{"compound": "Co (cobalt)", "space_group": "Fm-3m, cubic", "system": "pair of substitutional titanium (replacing cobalt) and interstitial oxygen atoms, 108-site supercell, 1.83 Å apart, sharing 3 host neighbours, O beside 3 Co", "method": "r2SCAN", "local magnetic moment on Ti [μB]": 0.54, "local magnetic moment on O [μB]": 0.06}